DFT results

We ran HISS on a Co dopant on a Hf site (CoHf) in zircon-type hafnium orthosilicate (net spin 3 μB at charge -2 and 2 μB at charge -3) (remark: the host itself traps this carrier about as well; this method missed its lab check) and found that its (3-/2-) charge transition level above the VBM is 7.89 eV and its (3-/2-) charge transition level below the CBM is 0.32 eV.
We ran r2SCAN with HSE06 band edges on Sc on Al's site in YAG (Y3Al5O12) [Ia-3d] (on the 16a site with 6 O neighbours at a mean 1.92 Å, in the growth that favours it most, with chemical potentials relative to the elements of -8.15 eV for Sc and -6.85 eV for Al) (remark: not checked against measurements) and found that its formation energy (charge 0, Fermi level at VBM) is 0.20 eV and its formation energy ΔEf with the Fermi level at the center of the bandgap is 0.20 eV.
When a Mn dopant on an Al site (MnAl) in wurtzite aluminum nitride (net spin 2 μB at charge +2 and 3 μB at charge +1) is calculated with r²SCAN (remark: such values missed their lab check), the lattice relaxation energy in charge state +2, starting from the relaxed structure of charge state +1 is 0.72 eV, the Huang-Rhys parameter for charge state +2, from the relaxed geometry of charge state +1 is 9.8, the effective vibrational energy ħΩ of the charge +2 state along the +2/+1 configuration coordinate is 64 meV, the lattice relaxation energy in charge state +1, starting from the relaxed structure of charge state +2 is 0.81 eV, the Huang-Rhys parameter for charge state +1, from the relaxed geometry of charge state +2 is 11 and the effective vibrational energy ħΩ of the charge +1 state along the +2/+1 configuration coordinate is 65 meV.
When the Cr interstitial (Cr(i)) in diamond-cubic germanium (charge +1, 5 unpaired electrons) is calculated with HSE, the Cr–Ge interatomic distance (4 closest Ge neighbours) is 2.58 Å, the longitudinal force constant ΦL(Cr–Ge) for the 4 Ge atoms nearest to Cr is 3.9 eV/Å², the d(Cr–Ge) for the 5th–10th nearest Ge atoms is 2.87 Å and the radial spring constant between chromium and the 5th to 10th closest germanium atoms is 1.2 eV/Å².
When the reaction SiH3(NiPr2) → SiH3* + NiPr2* (dissociative adsorption) on bare TiN film surface, (100) orientation (1.16 nm² cell) is calculated with RPBE//r2SCAN+rVV10 (remark: r2SCAN+rVV10 missed its lab check on barriers; its electronic state is in doubt), the activation barrier from the adsorbed state is 1.38 eV, the ΔETS with reactants at infinite separation as reference is 1.73 eV, the reverse barrier is 0.06 eV and the energetic span δE, max(Ej − Ei) with state j after state i is 1.73 eV.
We ran harmonic transition-state theory on RPBE//rev-vdW-DF2 on the elementary step SiBrCH3* + * → CH3* + SiBr* on Si-terminated Mo5Si3(110) and found that its log10 of the forward rate coefficient in s⁻¹ at 200 °C is -4.3, its log10 of the forward rate coefficient in s⁻¹ at 300 °C is -1.3, its log10 of the forward rate coefficient in s⁻¹ at 400 °C is 0.8 and its log₁₀(k_−1/s⁻¹), reverse step, per site with θ = 1 for each reacting adsorbate, T = 300 °C is 2.5.
We ran PBEsol on r2SCAN+rVV10 geometries on a slab model of the antipolar orthorhombic Pbca HfO2 (001) surface (free-standing, 6 cation layers) (indexed on a 10.0 × 5.2 × 5.0 Å cell, with 5 H2O taken up on each face per 52 Å² cell) (remark: the same calculation in r2SCAN+rVV10 missed its lab check; the bare film is only metastable) and found that its ΔE_ads per H2O vs. the bare slab (exothermic if negative) is -1.361 eV.
We ran r²SCAN on an In atom (bonded to 6 O; 3.83 Å from the defect) at an O vacancy (charge +2; the missing O was bonded to 2 In and 2 Zn; nearest metals Zn at 2.3 Å, In at 2.4 Å, In at 2.4 Å, Zn at 2.7 Å and In at 3.8 Å) in amorphous In-Zn mixed oxide with a molar In-to-Zn ratio of 5:1 (remark: such values missed their lab check, which had only other elements; a learned potential made the glass) and found that its ¹¹⁵In quadrupolar coupling constant C_Q is 184 MHz and its EFG asymmetry parameter η is 0.78.